| Crystal | Space group | Case | Method | Remark | Result |
|---|---|---|---|---|---|
| Pb2FeMoO6 | I4/m | - | PBEsol+DMFT | - | long-time d-shell moment in the paramagnet (maximum over sites) 4.721 Bohr magnetons; largest unscreened (instantaneous) d-shell local moment 4.749 Bohr magnetons |
| MgGeSe2 | #123 | - | PET-MAD-S 1.6 (machine-learned potential) | - | formation energy -0.78 eV/atom |
| Y3CoTe | #11 | - | r2SCAN | - | lattice parameter a 8.147 Å; b-axis length 3.901 Å; unit-cell edge length c 8.513 Å; theoretical density 5.785 g/cc; mean nearest-neighbour (NN) spacing 2.858 Å; angle β between the conventional lattice vectors a and c 105.9 deg |
| AsFCl2 | Cm | at 2 GPa | PBEsol+D3(BJ) | - | hole conductivity effective mass (directional harmonic mean) 1.245 m_0 |
| CsIrF6 | #166 | - | LDA | doubtful: it includes the strain energy of another functional's geometry | formation energy -2.08 eV/atom |
| NaNCO | #63 | at 8 GPa | rev-vdW-DF2 | doubtful | hole conductivity effective mass (directional harmonic mean) 3.180 m_0 |
| WNb3S7Te | #6 | at 1.5 GPa | HSE06 | - | DOS near E_F (about ±0.4 eV) 0.378 states/eV per atom |
| C8H6N2O2Se4 | #2 | - | N12-SX | - | calculated minimum direct energy gap 1.346 eV |
| Sc4CoAg3 | #123 | +3.6% uniaxial strain along [001] | PBEsol | - | mean transverse normal strain -1.503 % |
| In4NPAs2 | #156 | at 1 GPa | GFN1-xTB (tight binding) | - | average volume per atom 24.2 Å3/atom |
| Au5In4Bi | #156 | - | vdW-DF-C09 | - | DOS near E_F (about ±0.2 eV) 0.368 states/eV per atom |
| Ag2HfSe3 | #12 | - | PBEsol | - | formation energy -0.65 eV/atom |